| compound | space group | theory | magnetization M [μ_B/atom] |
|---|---|---|---|
| NiS2O6 | R3 | r²SCAN+U+rVV10 | 0.00 |
| HfCoRhIn | F-43m | r2SCAN meta-GGA | 0.00 |
| Ra$_2$Cd(PO$_4$)(P$_2$O$_7$) | Imm2 | r2SCAN meta-GGA | 0.06 |
| Ba3CrZr2O9 | C2/m | r²SCAN+U | 0.00 |